YMg2Ni (#63) by DFT (r2SCAN) → bandwidth of hyperbolic dispersion 0.00 eV, interband ε_2 averaged over 800–2500 nm 40
La3Zn4In2 (C2/m) by DFT (r2SCAN) → plasma frequency ω_p 2.62 eV, r.m.s. Fermi speed 3.49 ×10⁵ m/s, interconnect figure of merit ρλ 27.8 ×10⁻¹⁶ Ω m², ω_p,min 2.49 eV, maximum plasma frequency 2.79 eV, product of bulk resistivity and mean free path (ρ_0λ) along the optimal axis 24.0 ×10⁻¹⁶ Ω m²
Y6Si2BiTe3 (#12) by r2SCAN+rVV10 → unscreened Drude plasma energy 2.89 eV, lowest of the three principal unscreened plasma energies 2.62 eV, lowest plasmon energy 0.77 eV, interband absorption edge 0.88 eV, spectral width of the transmission window above the plasmon 0.10 eV, opaque-surface solar absorptance α_sol 63 %
YNiRhGa2 (#119) by DFT (r2SCAN) → worst-axis ρ_0λ 17.4 ×10⁻¹⁶ Ω m²